A (100) slab of LuSn<sub>2</sub>Zn (approx. thickness 8 Å, Sc instead of the outermost Lu) was studied in r2SCAN, where its near-Fermi-level density of states (DOS, window half-width ≈ 0.2 eV) equals 0.588 states/eV per atom.